First-principles data

We ran r2SCAN on LuPa3N4 (lutetium protactinium nitride) (space group R-3m) and found that its modulus of elasticity in shear is 108 GPa and its Young's modulus is 279 GPa.
When Zn2Be2Se3S (space group Pmn21) is calculated with r2SCAN, the modulus of elasticity in shear is 42 GPa and the Young's modulus is 106 GPa.
We ran r2SCAN+rVV10 on ordered Ge0.4Si0.6 (space group P4_12_12) and found that its modulus of elasticity in shear is 55 GPa and its Young's modulus is 136 GPa.
When CuMn2Te6 (space group Pbca) is calculated with r2SCAN, the modulus of elasticity in shear is 26 GPa and the Young's modulus is 66 GPa.
We ran r2SCAN on Ca3Y2Ge5 (space group Cmcm) and found that its modulus of elasticity in shear is 48 GPa and its Young's modulus is 114 GPa.
We ran r2SCAN on intermetallic TaIr8 (space group I4/mmm) and found that its modulus of elasticity in shear is 216 GPa and its Young's modulus is 541 GPa.
We ran r2SCAN+rVV10 on NaNbTe2 (sodium niobium telluride) (space group P2_1/m) and found that its modulus of elasticity in shear is 29 GPa and its Young's modulus is 72 GPa.
We ran r2SCAN+U on La3CuO6 (lanthanum copper oxide) (space group P2/m) and found that its modulus of elasticity in shear is 53 GPa and its Young's modulus is 141 GPa.